Simulation summary

| compound | space group | system | method | remark | result |
|---|---|---|---|---|---|
| amorphous In-Ga mixed oxide with a molar In-to-Ga ratio of 1:2 | - | O atom (bonded to 1 In and 3 Ga; to 3 Ga without the defect; 3.89 Å from the defect) at an O vacancy holding one H (charge -1; as H on metal; the missing O was bonded to 1 In and 3 Ga; nearest metals Ga at 1.7 Å, Ga at 1.9 Å, Ga at 2.2 Å, In at 2.5 Å and Ga at 3.4 Å) | r²SCAN | not checked against measurements; a learned potential made the glass; it may ionize in a larger cell; metals trap two of the electrons, and in HSE06 such forms are almost never as stable as charge +1; without the cell's charged background, about 0.2 eV higher per unit of positive charge; with the core hole its sign may differ | initial-state O 1s binding-energy shift (relative to its element's mean in the defect-free film) -0.08 eV; initial-state O 1s binding-energy shift (relative to the same atom without the defect) -0.22 eV |
| the reaction Si2H6* → SiH3SiH2* + H* on Si-terminated Mo3Si(110) precovered with 3.7 N(CH3)2 per nm² | - | 1.35 nm² cell | r2SCAN+rVV10//rev-vdW-DF2 | the same calculation in rev-vdW-DF2 missed its lab check on clean surfaces' barriers; the layer rearranges into a higher form than its reference, and a lower one may exist; an adsorbate has partly split; the saddle has no imaginary mode on a rigid slab; the search may have missed a lower arrangement of the layer | reverse activation barrier from the separately adsorbed products 0.49 eV |
| B3 AlAs | - | Ge dopant on an Al site complexed with an Al-site vacancy, at the global minimum of its migration energy profile | r²SCAN | not checked against measurements | lowest principal value of the elastic dipole (positive if it expands the crystal) (charge -2, Fermi level at the valence band top) -5.5 eV; middle principal value of the elastic dipole (positive if it expands the crystal) (charge -2, Fermi level at the valence band top) -5.1 eV; highest principal value of the elastic dipole (positive if it expands the crystal) (charge -2, Fermi level at the valence band top) -4.8 eV |
| IrAl3 | P63/mmc, #194 | reconfigured defect derived from C substituting for Ir | r²SCAN | the lattice has imaginary phonons in one or more functionals; a host atom left its site as it relaxed; may depend on the cell's size | relaxation volume (192-site supercell) 5.9 Å³; distance from the defect atom to the nearest Al atom 2.01 Å; distance from the C defect atom to the center of the site where it began 1.93 Å |
| α-GaN | - | Fe dopant on a Ga site complexed with a N interstitial, charge +2, spin 2, about C1 symmetry, nucleus: N with 1 Fe at 1.93 Å and 3 Ga at 1.96 Å, 1.93 Å from the atom with the most spin | PBEsol on HSE06 geometries | may be spin-contaminated | isotropic ¹⁴N hyperfine coupling a 4.20 MHz; axial ¹⁴N hyperfine coupling b (A∥ = a + 2b) 1.04 MHz; quadrupole coupling eQVzz/h of ¹⁴N -0.68 MHz; net spin on the atom (in its Voronoi cell) 0.231 electrons |
| a Si vacancy near the interface of SiO2 on the polar faces of 4H-SiC | - | 0.7 Å into the 4H-SiC from interface 1, the Si face, (0001), of 4H-SiC against SiO2 | HISS | one site in one model; a metastable level in HSE06; includes a wider rearrangement of the stack; its rebonding leaves an atom further out short of a bond; a broken-symmetry spin state; the same calculation in HSE06 missed its lab check | transition level above valence band of 4H-SiC (-1/-2) 2.63 eV |
| hydroxylated MgO(111), with 13.1 bridging OH per nm² | - | recoil ejection of H from the surface, T = 0 K, cell area A = 0.91 nm², outward recoil ⊥ surface, outermost H bound to 1 surface O | RPBE on r2SCAN geometries | not checked against measurements | frozen-atom removal energy (to take neutral H far away with every atom frozen) 5.20 eV |
| amorphous In-Ga mixed oxide with a molar In-to-Ga ratio of 1:5 | - | Ga atom (bonded to 5 O at 1.87 to 2.20 Å), defect-free, melt-quenched sample 8 | LAK on r2SCAN geometries | such values missed their lab check; a learned potential made the glass | quadrupole coupling C_Q of ⁷¹Ga -13.9 MHz |
| gaseous CoCp(C2Me2) | - | name: (2-butyne)(cyclopentadienyl)cobalt | binary-encounter-Bethe (BEB) theory on Hartree-Fock orbitals with an ωB97M-V threshold | not checked against measurements; its ionization threshold is unsure; a ground state's spin is unsure | electron-impact ionization rate coefficient (Maxwellian electrons, kT = 2 eV) 1.1e-15 m³/s; electron-impact ionization rate coefficient (Maxwellian electrons, kT = 3 eV) 6.6e-15 m³/s; electron-impact ionization rate coefficient (Maxwellian electrons, kT = 5 eV) 3.5e-14 m³/s; electron-impact ionization rate coefficient (Maxwellian electrons, kT = 10 eV) 1.6e-13 m³/s |
| lithium and phosphorus co-doped zinc blende AlN, 12.5 at.% Li and 12.5 at.% P on the cation sublattice | - | 0 GPa, Al36Li6P6N48 quasirandom supercell, single configuration | r2SCAN+rVV10 | - | mean Bader charge of Al 2.49 e; mean Bader charge of P 3.44 e; mean Bader charge of Li 0.87 e; mean Bader charge of N -2.41 e |
| pristine W(110) | - | ordered monolayer of the carboxylic acid C12H24O2 (R-COOH → RCOO* + ½ H2, R = undecyl), Γ = 4.04 molecules nm⁻², 2/cell | BEEF-vdW on rev-vdW-DF2 geometries | not checked against measurements; a carboxylate has bent over, and binds through its carbon too | reaction energy per molecule (from the uncoated surface and the gas, negative if favourable) -2.36 eV |
| HfO2(-111) (monoclinic phase, bare surface) | - | etch step *HfF + HF(g) → *HfF-F + H (on 1 O), where F is shared with Hf (HF splitting its H-F bond; once the site has reacted with 1 HF), surface area of 1.31 nm² per cell | r2SCAN+rVV10 | not checked against measurements; a higher saddle may lie on the way; the saddle covers only a later part of the step | activation barrier (from the start of the path) 0.08 eV; transition-state energy (relative to the separated reactants) -1.48 eV |
| pristine Rh(111) | - | C atom (in C4H10NSi; bonded to 3 H and C; one of 2 alike) of reacted SiH3(NEt2) (split into C4H10NSi (on Rh) and 3 × H (on Rh)), adsorbed at a surface density of 1.01 × 10¹⁴ per cm² | RPBE ΔSCF on r2SCAN+rVV10 geometries | not checked against measurements; other products may be lower; the hole is probably overscreened in this small cell; a charge-transfer final state, so the main line may lie higher | core-level C 1s binding-energy shift (relative to C bonded to 3 H and C in gaseous SiH3(NEt2), after adding the adsorbate-free surface's work function) -0.80 eV |
| B adatom on a freestanding 2H-MoTe2 monolayer | - | - | HSE06 | the same atoms are lower as another defect; such sites, shapes and spins missed their lab check | net spin moment (charge +1) 0.0 μB; distance from the B atom to its nearest neighbour, Mo (charge +1) 2.08 Å; height of the B atom above the sheet's outer atomic plane (charge +1) 0.23 Å; Bader charge of the B atom (charge +1) -0.28 e; net spin moment (charge 0) 1 μB; distance from the B atom to its nearest neighbour, Mo (charge 0) 2.10 Å |
| an O vacancy near the interface of HfSiO4 on Si(001) | - | 0.7 Å into the amorphous HfSiO4 from interface 2, the lower (001) face of Si against HfSiO4, at a site bonded to 2 Hf + 1 Si | TASK | one site in one model; shallow levels aren't counted | stable charge across the gap of Si 0.00 e |
| added Mg atom in a-Ru70Ta30 | - | relaxed from the largest voids, site-averaged | r²SCAN | this method missed its lab check; a learned potential made the glass; other atoms move most in some hops; some hops don't start from their lowest state; single hops understate the barrier to diffusion | barrier of the easiest single hop 1.74 eV |
| a-InGaZnO (In:Ga:Zn = 1:4:1) | - | In atom (neighbours O at 2.10, 2.14, 2.14 and 2.18 Å; H at 1.90 Å; nearest metal Ga at 3.20 Å; 1.9 Å from the defect) at interstitial H (charge -1; as H on metal; nearest metals In at 1.9 Å, In at 2.1 Å, Ga at 2.8 Å, In at 3.0 Å and Ga at 3.0 Å) | r2SCAN ΔSCF | not checked against measurements; a learned potential made the glass; usually not the lowest form at this charge; without the cell's charged background, about 0.2 eV higher per unit of positive charge | core-level In 3d binding-energy shift (relative to its element's mean in the defect-free film) 0.16 eV |
| alpha-Al2O3 | - | Si dopant on an Al site complexed with a Zn dopant on an Al site, most favourable atomic arrangement for each defect charge | HSE06 | the pair may not be bound; its two charges lie on unlike sites or axes; not checked against measurements | transition level above the valence band top at a hydrostatic volume change of -1.5% (0/-2) 7.563 eV; transition level above the valence band top at a hydrostatic volume change of +1.5% (0/-2) 7.248 eV; transition level above the valence band top at -2% biaxial strain in the (001) plane (0/-2) 7.724 eV; transition level above the valence band top at +2% biaxial strain in the (001) plane (0/-2) 6.845 eV; transition level above the valence band top at -1% strain under uniaxial stress along [100] in the most favourable orientation (0/-2) 7.453 eV; transition level above the valence band top at +1% strain under uniaxial stress along [100] in the most favourable orientation (0/-2) 7.296 eV |
| NiSi2 | Fm-3m, #225 | Pd impurity, chemical potentials bounded by the elemental phases or spontaneous vacancy formation, competing compounds not considered | optB86b-vdW on r2SCAN geometries | the same calculation in r2SCAN missed its lab check; may not be converged with the cell's size; this route is in doubt | equilibrium activation energy of diffusion by Si vacancies, from its most stable site (Ni-rich) 1.89 eV; equilibrium activation energy of diffusion by Si vacancies, from its most stable site (Si-rich) 2.38 eV |
| T-phase (P42/nmc) Hf0.5Zr0.5O2 (110) film with 12 layers of metal ions and vacuum on both sides | - | orientation given in the axes of a 3.6 × 3.6 × 5.2 Å cell, Hf planes alternating with Zr planes, both faces clean | r2SCAN+rVV10 | not checked against measurements; it may have no barrier to the lower form; only metastable | mean bond length of O bound to 2 cations (at the surface) 2.03 Å; mean Bader charge of O bound to 2 cations (at the surface) -1.27 e; mean bond length of O bound to 3 cations (at the surface) 2.07 Å; mean Bader charge of O bound to 3 cations (at the surface) -1.30 e; mean bond length of O bound to 4 cations (at the surface) 2.24 Å; mean Bader charge of O bound to 4 cations (at the surface) -1.36 e |
| monoclinic HfO2, space group P21/c, with La on 6.25% and V on 6.25% of cation sites | - | 0 GPa, Hf28La2V2O64 quasirandom supercell, single configuration | r2SCAN+rVV10 | - | monoclinic angle 98.3 degrees; volume per cation site 35.04 Å³ |
| Ga dangling bond (backed by three N) after S addition, near the interface of Si3N4 on the polar faces of GaN | - | 0.6 Å into the GaN from its (0001) gallium-face interface with Si3N4 (interface 1) | TASK | one site in one model; a lower structure may be missing; the passivant also bonds to other atoms; its rebonding leaves an atom further out short of a bond; the same calculation in HSE06 missed its lab check | transition level above valence band of GaN (+1/-1) 1.18 eV |
| t-phase ZrO2 (space group P42/nmc) with 9.38 cation% La and 9.38 cation% V | - | 0 GPa, Zr26La3V3O64 quasirandom supercell, single configuration | HSE06 | the same calculation in r2SCAN+rVV10 missed its lab check; the tetragonal cell is distorted, and is tetragonal only on average | mean static permittivity (at fixed strain) 34.8; lowest principal static permittivity (at fixed strain) 25.6; middle principal static permittivity (at fixed strain) 35.7; highest principal static permittivity (at fixed strain) 43.0 |
| single Sn adatom at a close-packed step on vicinal Mo(110) | - | - | transition-state theory on PBEsol with r2SCAN+rVV10's prefactor | the same calculation in r2SCAN+rVV10 missed its lab check on barriers | rate per path of hopping along the step's foot (25 °C) 570000 s⁻¹; rate per path of hopping along the step's foot (100 °C) 1.2e+07 s⁻¹; rate per path of hopping along the step's foot (250 °C) 3.6e+08 s⁻¹; rate per path of hopping along the step's foot (400 °C) 2.4e+09 s⁻¹ |
| arsenic vacancy near the interface of (110)-oriented In0.5Ga0.5As with Al2O3 | - | IF 2, lower (110) In0.5Ga0.5As face against Al2O3, depth 9.1 Å in In0.5Ga0.5As, NN: 2 Ga, 2 In | HISS | one site in one model; one charge is only metastable; the defect moves or rebonds away from this site; the same calculation in HSE06 missed its lab check | transition level above valence band of In0.5Ga0.5As (-1/-3) 1.24 eV; transition level above valence band of In0.5Ga0.5As (-2/-3) 1.17 eV |
| a-InGaZnO (In:Ga:Zn = 2:1:2) | - | O atom (bonded to 1 In and 2 Zn; 3.83 Å from the defect) at an O vacancy with one H 2.3 Å away (charge -1; as H on metal; the missing O was bonded to 2 In and 1 Zn; the metals nearest to the vacant site are In at 1.6 Å, In at 1.8 Å, Zn at 2.3 Å, Zn at 2.8 Å and Zn at 3.3 Å) | HSE06 on r2SCAN geometries | such values missed their lab check; a learned potential made the glass; metals trap two of the electrons, and in HSE06 such forms are almost never as stable as charge +1 | quadrupole coupling C_Q of ¹⁷O 4.89 MHz |
| free-standing rutile (P42/mnm) TiO2(110) slab with 6 cation layers | - | 2×1 cell with bare faces: 1 Sr substituted for Ti, 1 V_O, 38 Å² cell, dopant layer = 2nd cation layer from the surface | LDA on r2SCAN+rVV10 geometries | the same calculation in r2SCAN+rVV10 missed its lab check | segregation energy from the film's middle (negative if favorable) -0.328 eV per Sr |
| the reaction AlH3Br* + ZrBr3* → ZrHBr3* + AlH2Br* on Al-terminated D023-ZrAl3(110) | - | - | harmonic transition-state theory on rev-vdW-DF2 | this method missed its lab check on barriers | log10 of the forward rate constant in s⁻¹ (200 °C, per site at unit coverages) 11.8; log10 of the forward rate constant in s⁻¹ (300 °C, per site at unit coverages) 12.1; log10 of the forward rate constant in s⁻¹ (400 °C, per site at unit coverages) 12.3; log10 of the backward rate constant in s⁻¹ (300 °C, per site at unit coverages) 5.6 |
| amorphous Ga-Zn mixed oxide with a molar Ga-to-Zn ratio of 1:2 | - | O atom (bonded to 3 Ga at 1.83 to 1.88 Å), defect-free, melt-quenched sample 3 | LAK on r2SCAN geometries | such values missed their lab check; a learned potential made the glass | quadrupole coupling C_Q of ¹⁷O 4.87 MHz |
| monolayer WSe2 | - | etch step Cl2(g) → Cl (held as an anion, near the surface but with no covalent bond to it) + Cl (on 1 Se) (Cl2 breaking its Cl-Cl bond), 1.51 nm² cell | r2SCAN+rVV10 | its k-points omit Γ, so the gap may be too wide | highest occupied level of the slab (before the step, relative to vacuum) -5.40 eV; lowest unoccupied level of the slab (before the step, relative to vacuum) -3.58 eV |
| gaseous Co2(CO)8⁻ | - | doublet, anion of: dicobalt octacarbonyl | ωB97X-D3(BJ) | - | zero-point energy 1.766 eV |
| amorphous In-Ga mixed oxide with a molar In-to-Ga ratio of 1:1 | - | O atom (bonded to 2 In and 1 Ga; 2.71 Å from the defect) at interstitial H (charge -1; as H on metal; nearest metals Ga at 1.5 Å, Ga at 2.6 Å, Ga at 2.9 Å, In at 2.9 Å and Ga at 3.0 Å) | r²SCAN | such values missed their lab check; a learned potential made the glass; usually not the lowest form at this charge; includes a lasting rearrangement of the glass | quadrupole coupling C_Q of ¹⁷O 6.86 MHz; field-gradient asymmetry η 0.14 |